Compound; Case; Method; Remark; Most stable charge state [e]
an extra W atom in organosilicate glass (SiCOH) with two methyl groups to three Si; Fermi level at mid-gap; PBEsol on r2SCAN geometries; "not checked against measurements; the glass is a bond-switching model; a higher charge may be more stable; no lower charge was tried; this method may prefer other sites"; 0.00